DFT results

Task: estimate the r2SCAN+D3(BJ)+SOC result for a neutral vacant sulfur site (Va$_{\mathrm{S}}$) (site 6 of 8) in trigonal W$_2$TiMoS$_8$ in P3m1, no. 156 (supercell of 48 atoms).
Answer: DOS within ~0.4 eV of E$_F$ 0.155 states/eV per atom

Task: estimate the hybrid DFT (HSE06) result for nickel substituting for niobium (Ni$_{\mathrm{Nb}}$) in C15 NbCr$_2$ (1 out of 8).
Answer: DOS within ~0.4 eV of E$_F$ 0.563 states/eV per atom

Task: estimate the OFR2 result for phosphorus substituting for nitrogen (P$_{\mathrm{N}}$) (next to 3 Hf and 3 Sc) in trigonal Sc$_2$HfN$_3$ in P$\bar{3}$m1, no. 164 (1 out of 12).
Answer: DOS within ~0.4 eV of E$_F$ 0.188 states/eV per atom

Q: What does DFT (LDA) give for boron substituting for carbon (B$_{\mathrm{C}}$) in hexagonal CaC$_6$ in P6$_3$/mmc, no. 194 (8.33% B doping)?
A: The DOS within ~0.4 eV of E$_F$ is 0.206 states/eV per atom.

Task: estimate the hybrid DFT (HSE06) result for a neutral vacant strontium site (Va$_{\mathrm{Sr}}$) in tetragonal Sr$_2$AuCu$_3$Sn$_4$ in P$\bar{4}$m2, no. 115 (supercell of 30 atoms).
Answer: DOS within ~0.4 eV of E$_F$ 0.373 states/eV per atom

Task: estimate the hybrid DFT (HSE06) result for a neutral vacant carbon site (Va$_{\mathrm{C}}$) (next to 6 Ti) in trigonal ordered Zr$_{0.5}$Ti$_{1.5}$CS in P3m1, no. 156 (supercell of 32 atoms).
Answer: DOS within ~0.4 eV of E$_F$ 0.348 states/eV per atom

Q: What does DFT (r2SCAN) give for monoclinic Ta$_2$InSe$_2$S$_2$ in Cm, no. 8?
A: The DOS within ~0.4 eV of E$_F$ is 0.371 states/eV per atom.

Q: What does HSE12s give for a neutral Ge vacancy in Sn2GeSi in P-3m1 (32-atom cell)?
A: The DOS within ~0.4 eV of E$_F$ is 0.240 states/eV per atom.

Q: What does DFT-PBEsol give for Mg substituting for In in Cu4In in C2/c (1 in 6)?
A: The DOS within ~0.4 eV of E$_F$ is 0.296 states/eV per atom.

Q: What does DFT (r2SCAN) give for a neutral Pd vacancy in TiPdNi4 in F-43m (24-atom cell)?
A: The DOS within ~0.4 eV of E$_F$ is 0.967 states/eV per atom.

Task: estimate the OFR2 result for molybdenum substituting for ruthenium (Mo$_{\mathrm{Ru}}$) (site 5 of 5) in trigonal Ru$_5$Ir$_2$Ni$_3$ in P3m1, no. 156 (20% Mo doping).
Answer: DOS within ~0.4 eV of E$_F$ 1.128 states/eV per atom, electron spin polarization in an energy window around E$_F$ -24.25 %, net spin magnetization integrated over the cell 1.853 μ_B and largest single-site spin moment (m$_{max}$) 0.667 μ_B

Task: estimate the DFT (r2SCAN) result for orthorhombic PtCu in Pmc2$_1$, no. 26.
Answer: DOS within ~0.4 eV of E$_F$ 0.663 states/eV per atom

Q: What does hybrid DFT (HSE06) give for Cd3Sn2PbAs3Sb3 in Cm?
A: The DOS within ~0.4 eV of E$_F$ is 0.064 states/eV per atom and the mixing enthalpy with respect to R3m CdSnAsSb and R3m CdPbAsSb is -0.673 meV atom⁻¹.

Q: What does DFT-PBEsol give for sodium substituting for zirconium (Na$_{\mathrm{Zr}}$) in tetragonal Co$_2$ZrSi$_2$ in I4/mmm, no. 139 (1 out of 5)?
A: The DOS within ~0.4 eV of E$_F$ is 0.534 states/eV per atom.

Task: estimate the DFT (r2SCAN) result for a neutral vacant tantalum site (Va$_{\mathrm{Ta}}$) in tetragonal TiTa$_2$Mo$_3$ in P4/mmm, no. 123 (supercell of 24 atoms).
Answer: DOS within ~0.4 eV of E$_F$ 1.106 states/eV per atom

Task: estimate the hybrid DFT (HSE06) result for Au substituting for Mg in MgTi4InC2 in P-6m2 (1 in 4).
Answer: DOS within ~0.4 eV of E$_F$ 0.383 states/eV per atom